According to HSE06 with spin–orbit coupling, conduction electrons in scheelite-type AgTcO4 (I4_1/a) has a (S²σ/τ)_max at room temperature of 8.9 ×10¹⁰ W/(m K² s), a (S²σ/τ)_max at T = 600 K of 19 ×10¹⁰ W/(m K² s) and a (S²σ/τ)_max at T = 900 K of 27 ×10¹⁰ W/(m K² s).
At the HSE06 with spin–orbit coupling level, conduction electrons in Cu2CdGeTeS3 (Cm) shows a peak relaxation-time-normalized power factor at room temperature with S at least 100 μV K⁻¹ in absolute value of 1.5 ×10¹⁰ W/(m K² s), a peak relaxation-time-normalized power factor at 600 K with S at least 100 μV K⁻¹ in absolute value of 6.1 ×10¹⁰ W/(m K² s) and a peak relaxation-time-normalized power factor at 900 K with S at least 100 μV K⁻¹ in absolute value of 17 ×10¹⁰ W/(m K² s).